Computed values

Task: estimate the PBE0-D3(BJ)/SMD//B3LYP-D4 result for neutral Ta–O bond hydrolysis in TaO(OH)$_2$–OTaO(OH)$_2$ (Ta$_2$O$_5$ cluster model) in water (neat H₂O, hydrolytic route, 6 added explicit H₂O) (remark: this method missed its lab check; the metal has fewer neighbors than in many solids, so may react far more easily than its film; the metal may hold too few waters; ωB97M-V's barriers on metals are below measured ones; forms with a further bridge, which can be much lower, were left out).
Answer: Gibbs energy of activation at 25 °C taken as the largest increase from the reactants or any preceding minimum 62.6 kJ/mol and per-bond log10 TST rate (rate in s⁻¹) in water alone at T = 25 °C 1.8

Q: What does LC-ωPBE-D3(BJ)/SMD//B3LYP-D4 give for the aqueous cleavage of the Si-N bond of Si(OH)3-NHSiH3 (a cluster model of silicon nitride) by water (no further explicit waters, etchant at 1 mol/L, direct path with no adduct) (remark: this method missed its lab check; ωB97M-V's Si-N barriers are far below those from measured etch rates)?
A: The Gibbs energy of activation at 25 °C taken as the largest increase from the reactants or any preceding minimum is 131.6 kJ/mol and the per-bond log10 TST rate (rate in s⁻¹) in water alone at T = 25 °C is -10.3.

Q: What does PBE0-D3(BJ)/SMD//B3LYP-D4 give for the reaction SiF$_3$-SiH$_2$SiH$_3$ + H2O (Si-Si cleavage, aqueous, Si cluster model) (associative reaction in pure water with 3 more waters included explicitly) (remark: this method missed its lab check)?
A: The Gibbs energy of activation at 25 °C taken as the largest increase from the reactants or any preceding minimum is 83.6 kJ/mol and the per-bond log10 TST rate (rate in s⁻¹) in water alone at T = 25 °C is -1.9.

Q: What does r2SCAN-D4/SMD//B3LYP-D4 give for the breaking of the Si-O bond in a cluster model of SiO$_2$, Si(OH)$_3$-OSi(OH)$_3$, on reaction with HF in the aqueous phase (plus 4 explicit H2O, etchant conc. 1 M, proceeding associatively) (remark: this method missed its lab check)?
A: The Gibbs energy of activation at 25 °C taken as the largest increase from the reactants or any preceding minimum is 46.6 kJ/mol and the log10 of the pseudo-first-order Eyring rate constant per bond in s⁻¹ at 25 °C and 1 mol/L etchant is 4.6.

Q: What does LC-ωPBE-D3(BJ)/SMD//B3LYP-D4 give for the breaking of the Ga-Sb bond in a cluster model of GaSb, GaCl$_2$(H$_2$O)-SbH$_2$, on reaction with H$_3$PO$_4$ in the aqueous phase (explicit solvation by 3 further H2O, 1 mol dm⁻³ etchant, mechanism in which the metal first coordinates the new ligand) (remark: this method missed its lab check; the metal has fewer neighbors than in many solids, so may react far more easily than its film; the metal may hold too few waters; ωB97M-V's barriers on metals are below measured ones)?
A: The Gibbs energy of activation at 25 °C taken as the largest increase from the reactants or any preceding minimum is 71.6 kJ/mol and the log10 of the pseudo-first-order Eyring rate constant per bond in s⁻¹ at 25 °C and 1 mol/L etchant is 0.3.

Task: estimate the ωB97M-V/C-PCM//B3LYP-D4 result for the oxidation of the Si–Ge bond in the SiGe cluster model SiH$_2$(GeH$_3$)-GeH$_3$ by Br$_2$ in aqueous solution (3 extra explicit waters, c(etchant) = 1 mol/L, oxidation in one step) (remark: this method missed its lab check; ωB97M-V's barriers for Ge and SiGe are far above those from measured etch rates).
Answer: Gibbs energy of activation at 25 °C taken as the largest increase from the reactants or any preceding minimum 123.2 kJ/mol and log10 of the pseudo-first-order Eyring rate constant per bond in s⁻¹ at 25 °C and 1 mol/L etchant -8.8

Task: estimate the DLPNO-CCSD(T)/CBS//B3LYP-D4 plus ωB97M-V/SMD solvation result for the aqueous cleavage of the Si-N bond of SiF3-NHCH3 (a cluster model of SiCN) by F⁻ (3 further explicit waters, etchant at 1 mol/L, associative path) (remark: this method missed its lab check; ωB97M-V's Si-N barriers are far below those from measured etch rates).
Answer: Gibbs energy of activation at 25 °C taken as the largest increase from the reactants or any preceding minimum 46.3 kJ/mol and log10 of the pseudo-first-order Eyring rate constant per bond in s⁻¹ at 25 °C and 1 mol/L etchant 4.7

Task: estimate the PBE0-D3(BJ)/SMD//B3LYP-D4 result for the aqueous cleavage of the Si-H bond of Si(SiH3)3-H (a cluster model of silicon) by HF2⁻ (4 further explicit waters, etchant at 1 mol/L, an alternative to the lowest path found, direct path with no adduct) (remark: this method missed its lab check).
Answer: Gibbs energy of activation at 25 °C taken as the largest increase from the reactants or any preceding minimum 92.2 kJ/mol

Task: estimate the PBE0-D3(BJ)/SMD//B3LYP-D4 result for the breaking of the Si-O bond in a cluster model of SiO$_2$, Si(OH)$_3$-OSi(OH)$_3$, on reaction with H$_3$PO$_4$ in the aqueous phase (6 additional explicit waters, etchant concentration 1 mol/L, associative mechanism, alternative to the lowest-energy path located) (remark: this method missed its lab check).
Answer: Gibbs energy of activation at 25 °C taken as the largest increase from the reactants or any preceding minimum 73.6 kJ/mol

Q: What does ωB97M-V/C-PCM//B3LYP-D4 give for NH$_2$O⁻ attack on a GeH(OH)$_2$-SiH$_3$ cluster representing SiGe with Ge–Si bond rupture in aqueous medium (plus 3 explicit H2O, etchant conc. 1 M, proceeding associatively) (remark: this method missed its lab check; ωB97M-V's barriers for Ge and SiGe are far above those from measured etch rates)?
A: The Gibbs energy of activation at 25 °C taken as the largest increase from the reactants or any preceding minimum is 80.3 kJ/mol and the log10 of the pseudo-first-order Eyring rate constant per bond in s⁻¹ at 25 °C and 1 mol/L etchant is -1.3.

Task: estimate the PBE0-D3(BJ)/SMD//B3LYP-D4 result for the aqueous cleavage of the Hf-N bond of Hf(NH2)3-NHHf(NH2)3 (a cluster model of a nitrogen-rich nitride of Hf) by F⁻ (explicit solvation by 3 further H2O, 1 mol dm⁻³ etchant, mechanism in which the metal first coordinates the new ligand) (remark: this method missed its lab check; another path, with a much lower barrier, may be taken instead; the metal has fewer neighbors than in many solids, so may react far more easily than its film; the metal may hold too few waters; ωB97M-V's barriers on metals are below measured ones; forms with a further bridge, which can be much lower, were left out).
Answer: Gibbs energy of activation at 25 °C taken as the largest increase from the reactants or any preceding minimum 50.0 kJ/mol and log10 of the pseudo-first-order Eyring rate constant per bond in s⁻¹ at 25 °C and 1 mol/L etchant 4.0

Q: What does PBE0-D3(BJ)/SMD//B3LYP-D4 give for aqueous W-O scission with Cl⁻ as the etching species (WO$_2$(OH)-OWO$_2$OH cluster for WO$_3$) (explicit solvation by 3 further H2O, 1 mol dm⁻³ etchant, mechanism in which the metal first coordinates the new ligand) (remark: this method missed its lab check; rough, as its top isn't a saddle; the metal has fewer neighbors than in many solids, so may react far more easily than its film; the metal may hold too few waters; ωB97M-V's barriers on metals are below measured ones; forms with a further bridge, which can be much lower, were left out)?
A: The Gibbs energy of activation at 25 °C taken as the largest increase from the reactants or any preceding minimum is 46.0 kJ/mol and the log10 of the pseudo-first-order Eyring rate constant per bond in s⁻¹ at 25 °C and 1 mol/L etchant is 4.7.

Q: What does ωB97M-V/SMD//B3LYP-D4 give for the aqueous cleavage of the Si-O bond of Si(OH)2F-OSi(OH)3 (a cluster model of SiO2) by HF2⁻ (2 further explicit waters, etchant at 1 mol/L, an alternative to the lowest path found, associative path) (remark: this method missed its lab check)?
A: The Gibbs energy of activation at 25 °C taken as the largest increase from the reactants or any preceding minimum is 45.5 kJ/mol.

Task: estimate the r2SCAN-D4/SMD//B3LYP-D4 result for the wet-etch step in which aqueous NH$_2$O⁻ breaks the Si-H bond of the silicon model cluster Si(SiH$_3$)$_2$F-H (plus 3 explicit H2O, etchant conc. 1 M, proceeding associatively) (remark: this method missed its lab check).
Answer: Gibbs free energy barrier at 25 °C (largest rise from the reactants or any preceding minimum, including off-path minima) 64.9 kJ/mol and log10 of the pseudo-first-order Eyring rate constant per bond in s⁻¹ at 25 °C and 1 mol/L etchant 1.4

Task: estimate the LC-ωPBE-D3(BJ)/SMD//B3LYP-D4 result for cleavage of Ge-O in GeH(SiH$_3$)$_2$-OH by OH⁻ in water, GeH(SiH$_3$)$_2$-OH being a cluster model of SiGe (plus 3 explicit H2O, etchant conc. 1 M, proceeding associatively) (remark: this method missed its lab check).
Answer: Gibbs energy of activation at 25 °C taken as the largest increase from the reactants or any preceding minimum 41.8 kJ/mol and log10 of the pseudo-first-order Eyring rate constant per bond in s⁻¹ at 25 °C and 1 mol/L etchant 5.5

Task: estimate the r2SCAN-D4/SMD//B3LYP-D4 result for the wet-etch step in which aqueous HF$_2$⁻ and NH$_4$⁺ together break the Si-Ge bond of the SiGe model Si(GeH$_3$)$_2$(OH)-GeH$_3$ (with 3 extra water molecules treated explicitly, 1 mol L⁻¹ preassembled etchant, via an associative pathway) (remark: this method missed its lab check; ωB97M-V's barriers for Ge and SiGe are far above those from measured etch rates).
Answer: Gibbs energy of activation at 25 °C taken as the largest increase from the reactants or any preceding minimum 63.3 kJ/mol and log10 of the per-bond transition state theory rate in s⁻¹ at 25 °C with 1 M preformed etchant complex 1.7